DFT results

MgAsP (space group C222, orthorhombic) ([001]–[010] shear strain: +0.75%) was studied in PBEsol, where its onset of strong absorption (10 per μm) equals 1.973 eV, its reflectance at 589 nm equals 40.14 %, its refractive index at 589 nm equals 4.365, its extinction coefficient at 589 nm equals 0.620, its refractive index at 193 nm equals 1.219 and its extinction coefficient at 193 nm equals 2.437.
Rh₃Zn₂Sb (space group P3̄m1, trigonal) (uniaxial strain ∥ [112̄0]: -0.8%) was studied in r2SCAN, where its density of states within about 0.2 eV of the Fermi level equals 0.422 states/eV per atom.
Within r2SCAN, Cu₂Sc₂SiGeSe₈ (space group C2, monoclinic) is found to have a mean electron mass of 1.15 electron masses.
AuAg8 (space group I4/mmm) was studied in r2SCAN, where its calculated band gap equals 0.00 eV.
Within HSE06+D3(BJ), Ti₃S₃Se₂Te (space group P3m1, trigonal) is found to have a density of states within about 0.2 eV of the Fermi level of 0.197 states/eV per atom.
Xe (space group R3̄m, rhombohedral) (at p = 4 GPa) was studied in r2SCAN+D3(BJ), where its volume equals 42.1 Å³ per atom.
Within SevenNet-l3i5 (machine-learned potential), Mn₃Sn₂S₂ (space group R3̄m, rhombohedral) is found to have a volume of 16.9 Å³ per atom.
Within PBEsol, C₇H₈O₂Te (space group P1̄, triclinic) (remark: doubtful: it includes the strain energy of another functional's geometry) is found to have an energy of formation of -0.14 eV per atom.
Pb₂ScO₃F (space group P4/nmm, tetragonal) was studied in PBEsol, where its volume equals 15.3 Å³ per atom.
Within GFN1-xTB (tight binding), GaAl3P2As2 (space group Amm2) is found to have a volume of 21.8 Å³ per atom.
Within HSE06, LaAu4Cd3 (space group P4/mmm) is found to have a volume of 23.7 Å³ per atom.
Within vdW-DF2, PdAu₂CuIn₂ (space group P3m1, trigonal) (remark: doubtful: it includes the strain energy of another functional's geometry) is found to have an energy of formation of 0.12 eV per atom.
Within HSEsol, Zn₂Si₂P₃Sb (space group C2, monoclinic) is found to have a mean electron mass of 0.29 electron masses.
Within SevenNet-l3i5 (machine-learned potential), AuBiOSe (space group P4/nmm, tetragonal) (remark: without LO-TO splitting) is found to have a top optical phonon of 418 cm⁻¹.
Within HSE06, VRuFeIn (space group F4̄3m, cubic) (remark: doubtful) is found to have a calculated band gap of 0.87 eV.
Rh₇Al (space group Fm3̄m, cubic) was studied in GFN1-xTB (tight binding), where its shear modulus (Hill average) equals 104.3 GPa, its Young's modulus (Hill average) equals 263.2 GPa, its elastic constant C11 equals 281.5 GPa, its elastic constant C12 equals 135.1 GPa, its elastic constant C44 equals 132.2 GPa and its Poisson's ratio (Hill average) equals 0.262.